Simulation summary

According to ωB97X-D3(BJ), gaseous BCl3(SMe2)⁺ (doublet, in loosely held pieces, cation of: trichloro(dimethyl sulfide)boron) has a Hirshfeld charge on the B atom of 0.17 e, a least positive Hirshfeld charge on one Cl atom of -0.01 e, a most positive Hirshfeld charge on one Cl atom of 0.03 e, a Hirshfeld spin population on the B atom of 0.00, a lowest Hirshfeld spin population on one Cl atom of 0.00 and a highest Hirshfeld spin population on one Cl atom of 0.10.
According to ωB97X-D3(BJ), gaseous BFBr (name: bromofluoroboron) has a Hirshfeld charge on the B atom of 0.16 e, a Hirshfeld charge on the F atom of -0.12 e, a Hirshfeld charge on the Br atom of -0.04 e, a Hirshfeld spin population on the B atom of 0.75, a Hirshfeld spin population on the F atom of 0.08 and a Hirshfeld spin population on the Br atom of 0.17.
According to ωB97X-D3(BJ), gaseous BMe(OH2)⁺ (doublet, cation of: aqua(methyl)boron) has a Hirshfeld charge on the B atom of 0.32 e, a Hirshfeld charge on the methyl ligand of 0.11 e, a Hirshfeld charge on the aqua ligand of 0.57 e, a Hirshfeld spin population on the B atom of 0.79, a Hirshfeld spin population on the methyl ligand of 0.10 and a Hirshfeld spin population on the aqua ligand of 0.1.
According to ωB97X-D3(BJ), gaseous BMe2Cl⁺ (doublet, cation of: chlorodimethylborane) has a Hirshfeld charge on the B atom of 0.28 e, a Hirshfeld charge on each methyl ligand of 0.28 e, a Hirshfeld charge on the Cl atom of 0.17 e, a Hirshfeld spin population on the B atom of 0.17, a Hirshfeld spin population on each methyl ligand of 0.35 and a Hirshfeld spin population on the Cl atom of 0.12.
At the ωB97X-D3(BJ) level, gaseous BMe2F⁺ (doublet, cation of: fluorodimethylborane) shows a Hirshfeld charge on the B atom of 0.40 e, a Hirshfeld charge on each methyl ligand of 0.31 e, a Hirshfeld charge on the F atom of -0.02 e, a Hirshfeld spin population on the B atom of 0.17, a Hirshfeld spin population on each methyl ligand of 0.38 and a Hirshfeld spin population on the F atom of 0.06.
At the ωB97X-D3(BJ) level, gaseous BHMe⁺ (singlet, cation of: hydrido(methyl)boron) shows a Hirshfeld charge on the B atom of 0.63 e, a Hirshfeld charge on the lone H on the central B of 0.08 e and a Hirshfeld charge on the methyl ligand of 0.29 e.
According to ωB97X-D3(BJ), gaseous BH(NMe2)⁺ (singlet, cation of: (dimethylamido)hydridoboron) has a Hirshfeld charge on the B atom of 0.50 e, a Hirshfeld charge on the lone H on the central B of 0.07 e and a Hirshfeld charge on the dimethylamido ligand of 0.43 e.
At the ωB97X-D3(BJ) level, gaseous BCl(OH)2⁺ (doublet, cation of: chlorodihydroxyborane) shows a Hirshfeld charge on the B atom of 0.40 e, a Hirshfeld charge on the Cl atom of 0.50 e, a Hirshfeld charge on each hydroxo ligand of 0.05 e, a Hirshfeld spin population on the B atom of 0.02, a Hirshfeld spin population on the Cl atom of 0.94 and a Hirshfeld spin population on each hydroxo ligand of 0.02.
At the ωB97X-D3(BJ) level, gaseous BMe2(NCO) (name: (isocyanato)dimethylborane) shows a Hirshfeld charge on the B atom of 0.24 e, a Hirshfeld charge on each methyl ligand of -0.05 e and a Hirshfeld charge on the isocyanato ligand of -0.15 e.
At the ωB97X-D3(BJ) level, gaseous BMe2(OH) (name: hydroxydimethylborane) shows a Hirshfeld charge on the B atom of 0.22 e, a Hirshfeld charge on each methyl ligand of -0.07 e and a Hirshfeld charge on the hydroxo ligand of -0.08 e.
According to ωB97X-D3(BJ), gaseous BCl2(NHMe) (name: dichloro(methylamino)borane) has a Hirshfeld charge on the B atom of 0.17 e, a Hirshfeld charge on each Cl atom of -0.09 e and a Hirshfeld charge on the methylamido ligand of 0.02 e.
According to ωB97X-D3(BJ), gaseous BCl2(NHtBu) (name: (tert-butylamino)dichloroborane) has a Hirshfeld charge on the B atom of 0.16 e, a least positive Hirshfeld charge on one Cl atom of -0.11 e, a most positive Hirshfeld charge on one Cl atom of -0.08 e and a Hirshfeld charge on the tert-butylamido ligand of 0.03 e.
At the ωB97X-D3(BJ) level, gaseous BFBr2⁻ (doublet, anion of: dibromofluoroborane) shows a Hirshfeld charge on the B atom of -0.10 e, a Hirshfeld charge on the F atom of -0.23 e, a Hirshfeld charge on each Br atom of -0.33 e, a Hirshfeld spin population on the B atom of 0.67, a Hirshfeld spin population on the F atom of 0.07 and a Hirshfeld spin population on each Br atom of 0.13.
At the ωB97X-D3(BJ) level, gaseous BF2Cl⁺ (doublet, cation of: chlorodifluoroborane) shows a Hirshfeld charge on the B atom of 0.51 e, a Hirshfeld charge on each F atom of -0.04 e, a Hirshfeld charge on the Cl atom of 0.57 e, a Hirshfeld spin population on the B atom of 0.02, a Hirshfeld spin population on each F atom of 0.01 and a Hirshfeld spin population on the Cl atom of 0.95.
According to ωB97X-D3(BJ), gaseous BH2(NH3)⁻ (singlet, in loosely held pieces, anion of: amminedihydridoboron) has a Hirshfeld charge on the B atom of -0.01 e.
At the ωB97X-D3(BJ) level, gaseous BBr3(SMe2)⁻ (doublet, in loosely held pieces, anion of: tribromo(dimethyl sulfide)boron) shows a Hirshfeld charge on the B atom of -0.02 e, a Hirshfeld charge on each Br atom of -0.23 e, a Hirshfeld spin population on the B atom of 0.00 and a Hirshfeld spin population on each Br atom of 0.00.